First-principles data

Mo diffusion along the Σ3 (111)[1-10] symmetric tilt grain boundary in bcc W; RPBE (remark: the same calculation in r2SCAN missed its lab check); vacancy-mediated migration barrier of substitutional Mo on W sites along [1-10], as an Mo–vacancy pair 0.71 eV; vacancy-mediated migration barrier of substitutional Mo on W sites along [11-2], as an Mo–vacancy pair 0.71 eV; Mo interstitial(cy) migration barrier along [1-10] 1.44 eV; Mo interstitial(cy) migration barrier along [11-2] 1.44 eV